formula  space group  system  method  remark  result
CdSnPSb  Cc  -  DFT (PBEsol)  -  bulk modulus 51 GPa
LaSeCl (1 0 0)  Pnma  18.8 Å thick film  HSE06 hybrid DFT  -  mean distance to the nearest neighbour 2.969 Å; distance between the film's outermost nuclei 17.98 Å; shortest distance between two atoms 2.846 Å
Ti4MoBi (0 1 0)  C2/m  3.4 Å thick film  HSE06 hybrid DFT  -  calculated band gap 0.00 eV
AlCl3  R-3  sheet, 4 layers  optB88-vdW  doubtful  hole mass (harmonic mean over directions) 1.951 m_e
Cu4ZnAl  C2/m  -  DFT-LDA  doubtful: it includes the strain energy of another functional's geometry  formation energy -0.14 eV per atom
Mg3Y3CuZnGa  P3  neutral Mg vacancy, periodic cell with 27 atoms  r2SCAN meta-GGA  -  density of states within about 0.4 eV of the Fermi level 0.723 states/eV per atom
Ta2NbAl9  I4/mmm  -  OFR2  -  density of states within about 0.4 eV of the Fermi level 0.174 states/eV per atom
In2Al2AsSb3  P3m1  neutral Sb antisite on the In site (next to 4 Sb), 32-atom host supercell, chemical potentials taken from the elemental phases  PET-OMat-S (machine-learned potential)  -  formation energy 1.11 eV
Ti3SiC  Pnma  (001) surface, 17.6 Å film  DFT (PBEsol)  -  density of states within about 0.2 eV of the Fermi level 0.769 states/eV per atom
Ca5Pb3 (10-11)  P63/mcm  10.4 Å thick film  DFT (PBEsol)  -  surface energy 0.63 J/m²
Ca2SnTe3 (11-20)  P-3m1  8.9 Å thick film  HISS  -  calculated smallest direct gap 2.150 eV
ScHfCu (1 1 0)  I4mm  4.4 Å thick film  HSE06 hybrid DFT  -  calculated band gap 0.00 eV
BaNiRuGe2  I-4m2  Mn substitutional on Ru, sublattice concentration 1/5  HSE06 hybrid DFT  -  density of states within about 0.4 eV of the Fermi level 0.277 states/eV per atom
MgAg2SnSe4  I-4  Pb substituting for Ag (site 2 of 2), 1 in 8  DFT-LDA  doubtful: it includes the strain energy of another functional's geometry  substitution energy 0.54 eV
Co2P2O7  P21/c  (010) surface, 14.5 Å film  r2SCAN+rVV10  not the ground state  net magnetic moment 0.55 μB per atom
gamma-Si3N4  Fd-3m  Rh substitutional on Si (4-fold site), doped with 16.7% rhodium  PBEsol+DMFT  -  largest lasting moment of a d shell in the paramagnet 0.281 μB; largest instantaneous moment of a d shell 1.377 μB
Pt4NiAl2Co3  Amm2  -  DFT-LDA  doubtful: it includes the strain energy of another functional's geometry  formation energy -0.41 eV per atom
Mg4Rh2AuCu  R-3m  Cd substitutional on Mg (14-fold site), sublattice concentration 1/16  HSE12s  -  density of states within about 0.4 eV of the Fermi level 0.320 states/eV per atom
Pb2SSe (1 1 0)  I41/amd  8.5 Å thick film  r2SCAN meta-GGA  -  ionization potential 4.77 eV
BaSr5TiO8  P4/mmm  middle dopant–dopant configuration  CAM-B3LYP  -  calculated widest gap near the Fermi level 7.092 eV; calculated gap between filled and empty levels 7.092 eV
TiSiC2 (11-20)  R3m  4.8 Å thick film  DFT (PBEsol)  -  surface energy 2.38 J/m²
WRu3Si2 (1 1 0)  P4/mmm  8.1 Å thick film  r2SCAN+SOC  doubtful: it includes the strain energy of another functional's geometry  surface energy 2.39 J/m²
Nb3Mo9Al4  P-4m2  neutral Mo antisite on the Al site (next to 10 Mo and 2 Nb), periodic cell with 32 atoms  HSE06 hybrid DFT  -  density of states within about 0.4 eV of the Fermi level 0.333 states/eV per atom
CdZnS2 (1 0 0)  P-4m2  17.7 Å thick film  DFT (PBEsol)  -  ionization potential 5.94 eV